MoP2 [Cmc21], (010) surface, 11.1 Å film by LDA → work function 5.08 eV
ordered NbS$_{1.5}$Se$_{0.5}$ [No. 156], As at the Se position, 1 in every 4 substituted by LDA → density of states within about 0.4 eV of the Fermi level 0.699 states/eV per atom
AlGa$_{2}$N$_{3}$ [No. 44], (100) surface, 6.3 Å thick film by r²SCAN → mean distance to the nearest neighbour 1.848 Å, distance between the film's outermost nuclei 4.770 Å, shortest distance between two atoms 1.786 Å
In2SeS [P3m1], sheet, 4 layers by HSE06@PBE (remark: doubtful) → ionization potential 6.29 eV
RhO$_{2}$ [No. 136], (001) surface, 7.7 Å thick film by SevenNet-l3i5 (machine-learned potential) → surface energy 1.61 J/m²
Zr$_{4}$CAs$_{4}$ [No. 139], (100) surface, 4.6 Å thick film by PET-OMat-S (machine-learned potential) → surface energy 0.58 J/m²
cubic RbMgH$_{3}$, neutral H vacancy, 40-atom supercell by LDA → net spin moment of the cell 0.961 μB, largest spin moment on one atom 0.035 μB
LiPd$_{2}$Sn, (110) thin film, approx. thickness 9 Å, Zn instead of the outermost Sn by GGA-PBE (remark: doubtful) → density of states within about 0.2 eV of the Fermi level 0.465 states/eV per atom
O1-CoO2 [P-3m1], sheet, 1 layer by vdW-DF-cx → cleavage energy 0.53 J/m²
NbWTe4 [P-6m2, no. 187], V(Te)⁰ center (next to 3 Nb), simulation box of 24 atoms by GGA-PBE → density of states within about 0.4 eV of the Fermi level 0.246 states/eV per atom
Hf$_{5}$CP$_{2}$N$_{2}$ [No. 8] by LDA (remark: doubtful: it includes the strain energy of another functional's geometry) → energy of mixing from Hf5CN4 and Hf5CP4 in the I4/m structure 204.7 meV/atom
GaBSb2 [R3m], Sn substituting for Sb (next to 3 B and 1 Ga), 1 in 14 by GGA-PBEsol → density of states within about 0.4 eV of the Fermi level 0.107 states/eV per atom
CuAl3 [P-3m1], (10-10) surface, 7.3 Å film by GGA-PBEsol → density of states within about 0.2 eV of the Fermi level 0.315 states/eV per atom
ordered In$_{0.125}$Ga$_{0.625}$Al$_{0.25}$P$_{0.75}$Sb$_{0.25}$ [No. 42] by PET-OMat-S (machine-learned potential) → longitudinal speed of sound in a polycrystal 5.255 km/s, transverse speed of sound in a polycrystal 3.018 km/s, elastic Debye temperature 348.0 K
TiSiC$_{2}$ [No. 160], Zr at the Ti position, -1% biaxial strain in the (0001) plane (indexed on the ordered cell), 1 in 16 by GGA-PBE (remark: doubtful: it includes the strain energy of another functional's geometry) → substitution energy 0.57 eV
Y$_{3}$Sc$_{2}$InN$_{6}$ [No. 8] by LDA → mean electron effective mass 0.31 electron masses